Calculated properties

Task: estimate the CCSD(T)//ωB97X-D3(BJ) result for the gas-phase ion-pair formation e⁻ + Zr(MeCp)Me → Zr(MeCp)⁺ + CH3⁻ + e⁻ (remark: not checked against measurements).
Answer: thermochemical threshold at 0 K 8.45 eV

Task: estimate the PBEsol on rescaled r²SCAN geometries result for a free-standing (101) nanofilm (thickness 0.83 nm) of IrSi (Pnma) (atomic layers: 12, termination: Ir on Si (both faces), unrelaxed first interlayer spacing: 0.21 Å, temperature: 300 K, current direction: [10-1]) (remark: not checked against measurements; functionals differ widely on its moments).
Answer: width-normalised Sharvin conductance GSh/W 3.76 G₀/nm, Sharvin conductance per unit cross section GSh/A 0.352 ×10¹⁵ S/m², conductance per unit cross section relative to bulk in the ballistic limit 1.30 and CRTA conductivity divided by the bulk value at identical τ 1.51